HSE06 run on alpha-quartz SiO₂, Sn–P defect pair (SnSi–PSi), charge 0, spin 1/2, about C1 symmetry, nucleus: O with 1 Si at 1.60 Å and 1 Sn at 2.02 Å, 2.02 Å from the atom with the most spin finished: principal ¹⁷O hyperfine value (smallest in size) = -59.1 MHz, principal ¹⁷O hyperfine value (middle in size) = -59.4 MHz, principal ¹⁷O hyperfine value (largest in size) = -154 MHz, core-polarization part of the isotropic ¹⁷O hyperfine coupling = 25.4 MHz
HSE06 run on zircon-type HfSiO₄, Ti–P defect pair (TiHf–PSi), charge -1, spin 1, about Cs symmetry, nucleus: O with 1 Si at 1.61 Å, 1 Hf at 2.13 Å and 1 Ti at 2.22 Å, 2.22 Å from the atom with the most spin finished: principal ¹⁷O hyperfine value (smallest in size) = 3.08 MHz, principal ¹⁷O hyperfine value (middle in size) = 3.28 MHz, principal ¹⁷O hyperfine value (largest in size) = 3.88 MHz, core-polarization part of the isotropic ¹⁷O hyperfine coupling = -0.01 MHz
HSE06 run on rutile (TiO₂), Pt substitutional on Ti (PtTi), charge +1, spin 1/2, about C1 symmetry, nucleus: O with 1 Pt at 1.97 Å and 2 Ti at 1.98 Å, 2.76 Å from the atom with the most spin finished: principal ¹⁷O hyperfine value (smallest in size) = 2.97 MHz, principal ¹⁷O hyperfine value (middle in size) = 3.49 MHz, principal ¹⁷O hyperfine value (largest in size) = -8.13 MHz, core-polarization part of the isotropic ¹⁷O hyperfine coupling = 2.56 MHz
HSE06 run on ferroelectric orthorhombic HfO₂, vacancy–La defect pair (VO–LaHf), charge 0, spin 1/2, on the O site with 3 Hf at a mean 2.10 Å, about C1 symmetry, nucleus: O with 4 Hf at 2.04 to 2.25 Å, 5.47 Å from the atom with the most spin (remark: the electron may be partly the host's own) finished: principal ¹⁷O hyperfine value (smallest in size) = -7.12 MHz, principal ¹⁷O hyperfine value (middle in size) = -7.19 MHz, principal ¹⁷O hyperfine value (largest in size) = -11.5 MHz, core-polarization part of the isotropic ¹⁷O hyperfine coupling = 0.97 MHz
HSE06 run on α-Al₂O₃ (R-3c, no. 167), Mn substitutional on Al (MnAl), charge -1, spin 5/2, about C3 symmetry, nucleus: O with 3 Al at 1.81 to 1.93 Å and 1 Mn at 2.21 Å, 2.21 Å from the atom with the most spin, mean of 3 alike finished: principal ¹⁷O hyperfine value (smallest in size) = -6.77 MHz, principal ¹⁷O hyperfine value (middle in size) = -6.89 MHz, principal ¹⁷O hyperfine value (largest in size) = -11.8 MHz, core-polarization part of the isotropic ¹⁷O hyperfine coupling = 0.90 MHz
HSE06 run on m-ZrO₂, Y–Nb defect pair (YZr–NbZr), charge -1, spin 1/2, about C1 symmetry, nucleus: O with 1 Nb at 2.01 Å, 1 Zr at 2.02 Å and 1 Y at 2.19 Å, 2.01 Å from the atom with the most spin finished: principal ¹⁷O hyperfine value (smallest in size) = -1.56 MHz, principal ¹⁷O hyperfine value (middle in size) = 4.02 MHz, principal ¹⁷O hyperfine value (largest in size) = 5.01 MHz, core-polarization part of the isotropic ¹⁷O hyperfine coupling = -0.58 MHz
HSE06 run on rutile GeO₂ (P4₂/mnm, no. 136), Tc substitutional on Ge (TcGe), charge +1, spin 1, about C2h symmetry, nucleus: O with 3 Ge at 1.88 to 1.91 Å, 3.45 Å from the atom with the most spin, mean of 4 alike (remark: the ground state is unsure) finished: principal ¹⁷O hyperfine value (smallest in size) = -2.81 MHz, principal ¹⁷O hyperfine value (middle in size) = -3.50 MHz, principal ¹⁷O hyperfine value (largest in size) = -5.02 MHz, core-polarization part of the isotropic ¹⁷O hyperfine coupling = 0.44 MHz
HSE06 run on β-Ga2O3 (C2/m), Fe on Ga's site next to Sn on Ga's site, charge +1, spin 5/2, on the Ga site with 6 O at a mean 2.00 Å and the Ga site with 6 O at a mean 2.00 Å, about C1 symmetry, nucleus: O with 3 Ga at 1.87 to 2.08 Å and 1 Fe at 2.12 Å, 2.12 Å from the atom with the most spin finished: principal ¹⁷O hyperfine value (smallest in size) = -6.74 MHz, principal ¹⁷O hyperfine value (middle in size) = -6.88 MHz, principal ¹⁷O hyperfine value (largest in size) = -14.7 MHz, core-polarization part of the isotropic ¹⁷O hyperfine coupling = 1.90 MHz
HSE06 run on HfZrO₄ (Pc, no. 7), vacancy–Ga defect pair (VO–GaHf), polar orthorhombic phase, Hf and Zr in alternate (001) planes, charge 0, spin 1/2, on the O site with 2 Hf and 1 Zr at a mean 2.11 Å, about C1 symmetry, nucleus: O with 1 Hf at 2.03 Å and 2 Zr at 2.04 to 2.13 Å, 2.75 Å from the atom with the most spin (remark: this charge is never the stable one) finished: principal ¹⁷O hyperfine value (smallest in size) = -19.9 MHz, principal ¹⁷O hyperfine value (middle in size) = -20.0 MHz, principal ¹⁷O hyperfine value (largest in size) = -30.1 MHz, core-polarization part of the isotropic ¹⁷O hyperfine coupling = 2.28 MHz
HSE06 run on ZrSiO4 (I41/amd), La on Zr's site next to N on O's site, charge 0, spin 1, about Cs symmetry, nucleus: O with 1 Si at 1.60 Å and 2 Zr at 2.14 to 2.27 Å, 2.69 Å from the atom with the most spin, mean of 2 alike (remark: the ground state is unsure) finished: principal ¹⁷O hyperfine value (smallest in size) = 0.70 MHz, principal ¹⁷O hyperfine value (middle in size) = 1.19 MHz, principal ¹⁷O hyperfine value (largest in size) = -8.19 MHz, core-polarization part of the isotropic ¹⁷O hyperfine coupling = 2.46 MHz
HSE06 run on A-type La₂O₃, vacancy–Ge defect pair (VO–GeLa), charge 0, spin 1/2, on the O site with 4 La at a mean 2.39 Å, about Cs symmetry, nucleus: O with 1 Ge at 1.91 Å and 3 La at 2.49 to 2.64 Å, 1.91 Å from the atom with the most spin, mean of 2 alike (remark: this charge is never the stable one) finished: principal ¹⁷O hyperfine value (smallest in size) = 2.79 MHz, principal ¹⁷O hyperfine value (middle in size) = 4.32 MHz, principal ¹⁷O hyperfine value (largest in size) = -20.4 MHz, core-polarization part of the isotropic ¹⁷O hyperfine coupling = 5.72 MHz
HSE06 run on InGaZnO₄ (P2/m, no. 10), Mn substitutional on Ga (MnGa), Ga and Zn ordered in rows, charge -1, spin 5/2, about Cs symmetry, nucleus: O with 1 Ga at 1.84 Å, 2 Zn at 1.94 to 2.19 Å and 1 Mn at 2.07 Å, 2.07 Å from the atom with the most spin, mean of 2 alike finished: principal ¹⁷O hyperfine value (smallest in size) = -6.68 MHz, principal ¹⁷O hyperfine value (middle in size) = -6.97 MHz, principal ¹⁷O hyperfine value (largest in size) = -9.25 MHz, core-polarization part of the isotropic ¹⁷O hyperfine coupling = 0.90 MHz
HSE06 run on tetragonal SrTiO3 (I4/mcm), Mn on Ti's site, charge -1, spin 2, about C1 symmetry, nucleus: O with 1 Mn at 1.92 Å, 1 Ti at 1.96 Å and 4 Sr at 2.70 to 2.79 Å, 1.92 Å from the atom with the most spin (remark: some of the distortion may be the host's own) finished: principal ¹⁷O hyperfine value (smallest in size) = -1.27 MHz, principal ¹⁷O hyperfine value (middle in size) = -1.60 MHz, principal ¹⁷O hyperfine value (largest in size) = 3.48 MHz, core-polarization part of the isotropic ¹⁷O hyperfine coupling = 0.16 MHz
HSE06 run on bixbyite In₂O₃ (Ia-3, no. 206), Sn–Mg defect pair (SnIn–MgIn), charge +1, spin 1/2, on the In site with 6 O at a mean 2.18 Å and the In site with 6 O at a mean 2.19 Å, about C1 symmetry, nucleus: O with 1 Mg at 2.09 Å and 2 In at 2.29 Å, with the most spin finished: principal ¹⁷O hyperfine value (smallest in size) = 64.2 MHz, principal ¹⁷O hyperfine value (middle in size) = 66.4 MHz, principal ¹⁷O hyperfine value (largest in size) = -276 MHz, core-polarization part of the isotropic ¹⁷O hyperfine coupling = 98.5 MHz
HSE06 run on MgO (Fm-3m), B on Mg's site next to Ti on Mg's site, charge -1, spin 1, about Cs symmetry, nucleus: O with 5 Mg at 1.98 to 2.06 Å, 4.7 Å from the atom with the most spin finished: principal ¹⁷O hyperfine value (smallest in size) = -2.78 MHz, principal ¹⁷O hyperfine value (middle in size) = -2.80 MHz, principal ¹⁷O hyperfine value (largest in size) = -4.51 MHz, core-polarization part of the isotropic ¹⁷O hyperfine coupling = 0.32 MHz
HSE06 run on wurtzite ZnO, N–Cu defect pair (NO–CuZn), charge +3, spin 1/2, about Cs symmetry, nucleus: O with 4 Zn at 1.89 to 1.99 Å, 4.05 Å from the atom with the most spin (remark: may be spin-contaminated) finished: principal ¹⁷O hyperfine value (smallest in size) = -0.95 MHz, principal ¹⁷O hyperfine value (middle in size) = -0.96 MHz, principal ¹⁷O hyperfine value (largest in size) = -3.57 MHz, core-polarization part of the isotropic ¹⁷O hyperfine coupling = 0.51 MHz
HSE06 run on cubic Y2O3 (Ia-3), Ni on Y's site, charge 0, spin 1/2, on the Y site with 6 O at a mean 2.28 Å, about Ci symmetry, nucleus: O with 1 Ni at 2.00 Å and 3 Y at 2.32 to 2.37 Å, 2.0 Å from the atom with the most spin, mean of 2 alike finished: principal ¹⁷O hyperfine value (smallest in size) = -11.2 MHz, principal ¹⁷O hyperfine value (middle in size) = -11.6 MHz, principal ¹⁷O hyperfine value (largest in size) = 14.7 MHz, core-polarization part of the isotropic ¹⁷O hyperfine coupling = -8.89 MHz